Computed values

NbTa6 (space group C2/m), (100) facet, film thickness 5.1 Å by HSE => density of states within about 0.2 eV of the Fermi level 0.856 states/eV per atom